clean Co(0001), acetylacetone (enol) adsorbed, 0.84 nm² cell, gas at 10 Pa | transition-state theory on rev-vdW-DF2//r²SCAN+rVV10 (remark: this method missed its lab check on desorption) | log10 of the equilibrium site occupancy (fraction of sites) by the intact molecule at 250 °C, neglecting reactions: -5.3
bare C54-TiSi2(001), tetrakis(dimethylamido)hafnium adsorbed on a full inhibitor layer of trimethoxy(propyl)silane (bound by Si(nPr)(OMe)3 → SiC5H13O2* + CH3O*; 1.3 per nm²), less one molecule per cell,, 1.57 nm² cell, gas at 10 Pa | transition-state theory on r²SCAN+rVV10 (remark: not checked against measurements; the slab has a lower form; with estimated vibrations) | log10 of the equilibrium site occupancy (fraction of sites) by the intact molecule at 250 °C, neglecting reactions: 0.0
amorphous SiO2 with 4.1×10¹⁴ OH/cm², Mo(CO)6 adsorbed on a full inhibitor layer of trimethoxy(propyl)silane (bound by Si(nPr)(OMe)3 + H* → SiC5H13O2* + CH4O; 2.8 per nm²), 1.45 nm² cell, gas at 10 Pa | transition-state theory on rev-vdW-DF2//r²SCAN+rVV10 (remark: not checked against measurements; one patch of a glass that a learned potential made; the slab has a lower form; with estimated vibrations) | log10 of the equilibrium site occupancy (fraction of sites) by the intact molecule at 250 °C, neglecting reactions: -9.0
amorphous Ta2O5 with 4.7×10¹⁴ OH/cm², tricarbonyl(2,3-dimethylbutadiene)ruthenium adsorbed, 1.27 nm² cell, gas at 10 Pa | transition-state theory on r²SCAN+rVV10 (remark: not checked against measurements; one patch of a glass that a learned potential made; the slab has a lower form) | log10 of the equilibrium site occupancy (fraction of sites) by the intact molecule at 250 °C, neglecting reactions: -3.9
clean Cu(111), tetrakis(dimethylamido)hafnium adsorbed on a full inhibitor layer of 2,2,6,6-tetramethyl-3,5-heptanedione (enol) (bound by Hthd → C11H19O2* + ½ H2; 1.3 per nm²), less one molecule per cell,, 1.48 nm² cell, gas at 10 Pa | transition-state theory on r²SCAN+rVV10 (remark: not checked against measurements; with estimated vibrations) | log10 of the equilibrium site occupancy (fraction of sites) by the intact molecule at 250 °C, neglecting reactions: -0.8
AlN(0001) with 3/4 ML NH2 and 1/4 ML NH3 on the top-layer Al atoms, (cyclopentadienyl)trimethoxohafnium adsorbed, 1.00 nm² cell, gas at 10 Pa | transition-state theory on optB88-vdW//r²SCAN+rVV10 (remark: not checked against measurements; the polar slab has an unscreened field) | log10 of the equilibrium site occupancy (fraction of sites) by the intact molecule at 250 °C, neglecting reactions: -8.5
a-Si3N4 with 4.3 NH2/nm² and 4.3 NH/nm², 1-octanethiol adsorbed, 2.33 nm² cell, gas at 10 Pa | transition-state theory on HSE06-D3(BJ)//r²SCAN+rVV10 (remark: not checked against measurements; one patch of a glass that a learned potential made; the slab has a lower form) | log10 of the equilibrium site occupancy (fraction of sites) by the intact molecule at 250 °C, neglecting reactions: -4.4
amorphous TiO2 with 4.1 OH per nm², MoO2Cl2 adsorbed on a full inhibitor layer of ethanol (bound by EtOH + OH* → C2H5O* + H2O; 4.1 per nm²), less one molecule per cell,, 1.46 nm² cell, gas at 10 Pa | transition-state theory on HSE06-D3(BJ)//r²SCAN+rVV10 (remark: not checked against measurements; one patch of a glass that a learned potential made; with estimated vibrations) | log10 of the equilibrium site occupancy (fraction of sites) by the intact molecule at 400 °C, neglecting reactions: -2.5